crystal  system  theory  remark  electrostatic potential offset of the upper vacuum from the lower vacuum [V]
heterostructure of monolayer HfS2 on polar monolayer CuInP2Se6  HfS2 on the polar layer's Cu-bearing face, √3×√3 on 1×1 cells twisted by 30°, polar layer strained to fit with its dipole pointing at the interface  HSE06-D3(BJ) on r2SCAN+rVV10 geometries  not checked against measurements  0.311
heterostructure of monolayer ZrS2 on polar monolayer CuGaP2Se6  ZrS2 on the polar layer's Cu-bearing face, √3×√3 on 1×1 cells twisted by 30°, polar layer strained to fit with its dipole pointing at the interface  HSE06-D3(BJ) on r2SCAN+rVV10 geometries  not checked against measurements  0.272